First-principles data

Within transition-state theory on r²SCAN+rVV10 (no better than guessing on published processes), the initial uptake of bis(cyclopentadienyl)dimethylhafnium with no inhibitor on bare Cu(111) versus amorphous SiO2 with 4.1 OH per nm² (precursor at 10 Pa) (remark: this method missed its lab check on sticking probabilities; first steps on ideal surfaces, not a film's selectivity; one patch of a glass that a learned potential made; the limits are for a further step that takes 1 s or no time; the slab has a lower form; this approach missed its lab check on selectivity; uptake on Cu(111) may be too high) is found to have a lower limit of log10 of the uptake rate on Cu(111) over that on SiO2 (150 °C) of -6.3, a lower limit of log10 of the uptake rate on Cu(111) over that on SiO2 (250 °C) of -5.9, a lower limit of log10 of the uptake rate on Cu(111) over that on SiO2 (350 °C) of -5.4 and a upper limit of log10 of the uptake rate on Cu(111) over that on SiO2 (150 °C) of -2.3.